DFT results

r2SCAN run on Co₄Zr₃Ge₂Si₂ in Immm, no. 71 finished: average DOS within approximately ±0.4 eV of the Fermi level = 0.634 states/eV per atom
HSE06 run on Ba2AlTe4 in P21/m, neutral Ba vacancy (9-fold site), 28-atom cell (remark: doubtful) finished: average DOS within approximately ±0.4 eV of the Fermi level = 0.008 states/eV per atom
r2SCAN run on CuAuSn intermetallic in I4/mmm, no. 139, Pd incorporated on the Cu sublattice, substitution level 1/10 finished: average DOS within approximately ±0.4 eV of the Fermi level = 0.300 states/eV per atom
GAM run on NbMo₇ intermetallic in P4/mmm, no. 123 finished: average DOS within approximately ±0.4 eV of the Fermi level = 0.538 states/eV per atom
r2SCAN run on Hf3Cu4Ge2 in P-62m finished: average DOS within approximately ±0.4 eV of the Fermi level = 0.308 states/eV per atom
PBEsol run on Sr₂MgAu₄Ge₃ (strontium magnesium gold germanide) in P-4m2, no. 115 finished: average DOS within approximately ±0.4 eV of the Fermi level = 0.398 states/eV per atom
HSE06 run on pyrite-type ruthenia finished: average DOS within approximately ±0.4 eV of the Fermi level = 0.286 states/eV per atom
HSE06 run on Sc₄AsTe₃ in Cmmm, no. 65, Si incorporated on the As sublattice, substitution level 1/4 finished: average DOS within approximately ±0.4 eV of the Fermi level = 0.416 states/eV per atom
r2SCAN run on V₃SiGe₅ in C2, no. 5 finished: average DOS within approximately ±0.4 eV of the Fermi level = 0.481 states/eV per atom, ΔE_mix vs. P6422 VSi₂ and P6422 VGe₂ = 16.79 meV per atom
r2SCAN run on Zr₄Ta₂C₅ (zirconium tantalum carbide) in C2/m, no. 12, N incorporated on the C sublattice (site 2 of 3), substitution level 1/15 finished: average DOS within approximately ±0.4 eV of the Fermi level = 0.279 states/eV per atom
HSE06 run on Mo3SnS6Se2 in P3m1, Al substituting for Sn, 1 in 4 finished: average DOS within approximately ±0.4 eV of the Fermi level = 0.087 states/eV per atom
HSEsol run on Ni₃AuPb₆ intermetallic in C2/m, no. 12 finished: average DOS within approximately ±0.4 eV of the Fermi level = 0.392 states/eV per atom